First-principles data

compound & symmetry & method & result \\
\hline
CrPd12Cu3 & P4/mmm & r²SCAN & Cr 3d partial density of states at the Fermi level per eV per Cr atom 1.45; Pd 4d partial density of states at the Fermi level per eV per Pd atom 1.26; Cu 3d partial density of states at the Fermi level per eV per Cu atom 0.17 \\
K2UMoO6 & I4/mmm & r2SCAN+U shifted to the HSE06 gap & ordinary refractive index at 589 nm 1.23; refractive index for 589 nm light polarised parallel to the c-axis 2.84 \\
monoclinic C$_{4}$H$_{8}$Br$_{2}$N$_{4}$ & P2$_{1}$/c, monoclinic & r2SCAN+rVV10 & electron density-of-states effective mass 7.5 m₀; conduction-band effective DOS at room temperature 5.2e+20 per cm³; energy separation between the two lowest conduction bands 0.00 eV; effective mass of holes 31 m₀; m$_{h}$* (DOS) 13 m₀; valence band effective density of states N$_{v}$ at room temperature 1.2e+21 per cm³ \\
rhombohedral Cu$_{5}$Ge$_{2}$ & R$\bar{3}$m, rhombohedral & r²SCAN & σ$_{abs}$/V for a small spherical nanoparticle in water at λ = 400–700 nm 27 μm²/μm³; σ$_{abs}$/V for a small spherical nanoparticle in water at λ = 700–1350 nm 1.7 μm²/μm³ \\